First-principles data

r²SCAN+rVV10 gives AtCl3 [Cmc21] an averaged At self-IFC of 159 N/m and an averaged Cl self-IFC of 66 N/m.

r2SCAN gives CuAlTeSe [I212121] an averaged Cu self-IFC of 59 N/m, an averaged Al self-IFC of 148 N/m, an averaged Te self-IFC of 145 N/m and an averaged Se self-IFC of 131 N/m.

r2SCAN predicts that trigonal Ba₃MgSb₂O₉ [P3̄m1, trigonal] has an averaged Ba self-IFC of 124 N/m, an averaged Mg self-IFC of 128 N/m, an averaged Sb self-IFC of 545 N/m and an averaged O self-IFC of 174 N/m.

r2SCAN gives orthorhombic vanadium boride (V₂B₃) [Cmcm, orthorhombic] an averaged V self-IFC of 293 N/m and an averaged B self-IFC of 296 N/m.

r2SCAN gives tetragonal Na₅Tb₄Si₄O₁₆F [I4̄, tetragonal] an averaged Na self-IFC of 44 N/m, an averaged Tb self-IFC of 257 N/m, an averaged Si self-IFC of 760 N/m, an averaged O self-IFC of 277 N/m and an averaged F self-IFC of 86 N/m.

r²SCAN+rVV10 gives monoclinic NaB(OH)₄ [P2₁/c, monoclinic] an averaged Na self-IFC of 68 N/m, an averaged H self-IFC of 266 N/m, an averaged B self-IFC of 545 N/m and an averaged O self-IFC of 468 N/m.

r2SCAN gives hexagonal SrZnOSe [P6₃mc, hexagonal] an averaged Sr self-IFC of 110 N/m, an averaged Zn self-IFC of 126 N/m, an averaged O self-IFC of 152 N/m and an averaged Se self-IFC of 106 N/m.

r2SCAN gives monoclinic barium vanadium sulfide (BaVS₃) [Cc, monoclinic] an averaged Ba self-IFC of 46 N/m, an averaged V self-IFC of 262 N/m and an averaged S self-IFC of 118 N/m.

r2SCAN gives cubic niobium germanide (NbGe) [P2₁3, cubic] an averaged Nb self-IFC of 195 N/m and an averaged Ge self-IFC of 146 N/m.

r2SCAN predicts that cubic tantalum oxide (TaO) [Pm3̄m, cubic] has an averaged Ta self-IFC of 262 N/m and an averaged O self-IFC of 224 N/m.

r²SCAN+U gives orthorhombic magnesium cobalt vanadium oxide (Mg₂CoV₂O₈) [Cmce, orthorhombic] an averaged Mg self-IFC of 160 N/m, an averaged Co self-IFC of 168 N/m, an averaged V self-IFC of 763 N/m and an averaged O self-IFC of 245 N/m.

r²SCAN+rVV10 gives monoclinic aluminum chloride (AlCl₃) [C2/m, monoclinic] an averaged Al self-IFC of 173 N/m and an averaged Cl self-IFC of 107 N/m.

r2SCAN predicts that InHfSbO6 [P-31c] has an averaged In self-IFC of 198 N/m, an averaged Hf self-IFC of 371 N/m, an averaged Sb self-IFC of 587 N/m and an averaged O self-IFC of 222 N/m.

r²SCAN+rVV10 predicts that monoclinic rubidium iodide (Rb₆I₅) [C2/m, monoclinic] has an averaged Rb self-IFC of 22 N/m and an averaged I self-IFC of 24 N/m.

r2SCAN predicts that Ag3Sn2Si3P6 [I-43m] has an averaged Ag self-IFC of 56 N/m, an averaged Sn self-IFC of 124 N/m, an averaged Si self-IFC of 233 N/m and an averaged P self-IFC of 182 N/m.

r2SCAN gives rhombohedral Sc₆SeO₁₂ [R3̄, rhombohedral] an averaged Sc self-IFC of 251 N/m, an averaged Se self-IFC of 613 N/m and an averaged O self-IFC of 221 N/m.